formula & space group & case & theory & remark & result & experiment \\
\hline
CaMg4Sn3 & P4/mmm & - & rev-vdW-DF2 & - & electronic density of states near the Fermi level (within about 0.4 eV) 0.256 states/eV per atom & - \\
YCo2Ir3 & Cmmm & - & r²SCAN & - & electronic density of states near the Fermi level (within about 0.4 eV) 1.362 states/eV per atom & - \\
ZrTaSi & P4/nmm & neutral boron at an interstitial site (B_i), 24-atom cell & PBEsol & - & electronic density of states near the Fermi level (within about 0.4 eV) 0.429 states/eV per atom & - \\
TaMoSi & Pnma & - & optB86b-vdW & - & electronic density of states near the Fermi level (within about 0.4 eV) 0.666 states/eV per atom & - \\
RhAuCu14 & Amm2 & neutral missing copper atom (v_Cu) (site 7 of 7), 48-atom cell & PBEsol & - & electronic density of states near the Fermi level (within about 0.4 eV) 0.401 states/eV per atom & - \\
Ti6PtSn2 & P-62m & cadmium at the tin position (Cd_Sn), 1 in 6 & PBEsol & - & electronic density of states near the Fermi level (within about 0.4 eV) 1.101 states/eV per atom & - \\
fluorite-type PtAl2 & - & zinc at the platinum position (Zn_Pt), 6.25% Zn & HSE06 & - & electronic density of states near the Fermi level (within about 0.4 eV) 0.311 states/eV per atom & - \\
Ca2Ir4ZnGe3 & P-4m2 & neutral Ge-on-Ir antisite (site 2 of 3), 30-atom cell & HSE06 & - & electronic density of states near the Fermi level (within about 0.4 eV) 0.326 states/eV per atom & - \\
Ru3PtAl4 & Pmmm & germanium at the aluminum position (Ge_Al) (next to 6 Al, 2 Pt and 6 Ru), 1 in 16 & HSE06 & - & electronic density of states near the Fermi level (within about 0.4 eV) 0.234 states/eV per atom & - \\
magnetite (Fe3O4) & - & - & r2SCAN+SOC & - & electronic density of states near the Fermi level (within about 0.4 eV) 0.483 states/eV per atom; highest spin moment of any atom 4.037 Bohr magnetons; magnitude of the largest atomic orbital magnetic moment 0.037 Bohr magnetons & ordered moment 4 μB (powder, for Fe, 298 K, A (tetrahedral) site, room temperature uncertain) \\
WAlC2 & P3m1 & neutral aluminum-on-carbon antisite (Al_C) (next to 1 Al and 3 W), 36-atom cell & HLE17 & - & electronic density of states near the Fermi level (within about 0.4 eV) 0.397 states/eV per atom & - \\
MgPd2Cu & I4/mmm & - & BEEF-vdW & - & electronic density of states near the Fermi level (within about 0.4 eV) 0.236 states/eV per atom & - \\
La2Pt5Zn5 & Pmmm & neutral missing lanthanum atom (v_La) (next to 6 Pt and 12 Zn), 24-atom cell & HISS & - & electronic density of states near the Fermi level (within about 0.4 eV) 0.316 states/eV per atom & - \\
Ca2ScPt7P3 & I-4m2 & neutral scandium-on-platinum antisite (Sc_Pt) (site 2 of 4), 26-atom cell & PBEsol & - & electronic density of states near the Fermi level (within about 0.4 eV) 0.351 states/eV per atom & - \\
FeCo4Pt6Cu & Pmm2 & - & HSE06 & doubtful: the cell isn't fully relaxed & electronic density of states near the Fermi level (within about 0.4 eV) 0.277 states/eV per atom; spin polarisation near the Fermi level -23.96 %; highest spin moment of any atom 3.607 Bohr magnetons & - \\
Ag5Al & Cm & tin at the aluminum position (Sn_Al), 1 in 6 & PBEsol & - & electronic density of states near the Fermi level (within about 0.4 eV) 0.260 states/eV per atom & - \\